DFT results

* 4H-carborundum, vacancy on the C sublattice adjacent to Sc at the Si position (V_{C}–Sc_{Si}), most stable geometry for each charge state: HSE (remark: the spin is unsure; not checked against measurements) CTL (0/-1) referenced to the valence band edge, cell volume changed hydrostatically by -1.5% 2.003 eV, CTL (0/-1) referenced to the valence band edge, cell volume changed hydrostatically by +1.5% 2.008 eV, thermodynamic transition level ε(0/-1) relative to the valence band maximum under -2% biaxial strain in the (001) plane 1.767 eV, thermodynamic transition level ε(0/-1) relative to the valence band maximum under +2% biaxial strain in the (001) plane 2.060 eV, ε(0/-1) − E_VBM for the lowest-energy orientation under [100] uniaxial stress at -1% strain 1.884 eV, ε(0/-1) − E_VBM for the lowest-energy orientation under [100] uniaxial stress at +1% strain 1.987 eV
* alpha-quartz silicon dioxide (space group No. 154), C at the Si position adjacent to C at the O position (C_{Si}–C_{O}), most stable geometry for each charge state: HSE (remark: the supercell may bias an open shell's anisotropy; not checked against measurements) CTL (+2/+1) referenced to the valence band edge, cell volume changed hydrostatically by -1.5% 1.844 eV, CTL (+2/+1) referenced to the valence band edge, cell volume changed hydrostatically by +1.5% 1.819 eV, thermodynamic transition level ε(+2/+1) relative to the valence band maximum under -2% biaxial strain in the (001) plane 1.873 eV, thermodynamic transition level ε(+2/+1) relative to the valence band maximum under +2% biaxial strain in the (001) plane 1.817 eV, ε(+2/+1) − E_VBM for the lowest-energy orientation under [100] uniaxial stress at -1% strain 1.845 eV, ε(+2/+1) − E_VBM for the lowest-energy orientation under [100] uniaxial stress at +1% strain 1.833 eV
* ferroelectric orthorhombic hafnium dioxide, Sc at the Hf position adjacent to C at the O position (Sc_{Hf}–C_{O}), most stable geometry for each charge state: HSE (remark: the supercell may bias an open shell's anisotropy; not checked against measurements) CTL (+2/-1) referenced to the valence band edge, cell volume changed hydrostatically by -1.5% 3.349 eV, CTL (+2/-1) referenced to the valence band edge, cell volume changed hydrostatically by +1.5% 3.321 eV, thermodynamic transition level ε(+2/-1) relative to the valence band maximum under -2% biaxial strain in the (001) plane 3.282 eV, thermodynamic transition level ε(+2/-1) relative to the valence band maximum under +2% biaxial strain in the (001) plane 3.360 eV, thermodynamic transition level ε(+2/-1) relative to the valence band maximum, uniaxial stress along [100] giving -1% strain 3.298 eV, thermodynamic transition level ε(+2/-1) relative to the valence band maximum, uniaxial stress along [100] giving +1% strain 3.364 eV
* aluminium nitride, Li at the Al position adjacent to Ge at the Al position (Li_{Al}–Ge_{Al}), most stable geometry for each charge state: HSE (remark: the spin is unsure; its two charges lie on unlike sites or axes; not checked against measurements) CTL (+1/0) referenced to the valence band edge, cell volume changed hydrostatically by -1.5% 0.615 eV, CTL (+1/0) referenced to the valence band edge, cell volume changed hydrostatically by +1.5% 0.664 eV, thermodynamic transition level ε(+1/0) relative to the valence band maximum under -2% biaxial strain in the (001) plane 0.822 eV, thermodynamic transition level ε(+1/0) relative to the valence band maximum under +2% biaxial strain in the (001) plane 0.477 eV, ε(+1/0) − E_VBM for the lowest-energy orientation under [100] uniaxial stress at -1% strain 0.698 eV, ε(+1/0) − E_VBM for the lowest-energy orientation under [100] uniaxial stress at +1% strain 0.623 eV
* HfSiO4 (space group I41/amd), N on O's site next to Si on Hf's site, in its lowest form at each charge: HSE (remark: the supercell may bias an open shell's anisotropy; not checked against measurements) CTL (+1/0) referenced to the valence band edge, cell volume changed hydrostatically by -1.5% 2.456 eV, thermodynamic transition level ε(+1/0) relative to the valence band maximum under -2% biaxial strain in the (001) plane 2.349 eV, ε(+1/0) − E_VBM for the lowest-energy orientation under [100] uniaxial stress at -1% strain 2.432 eV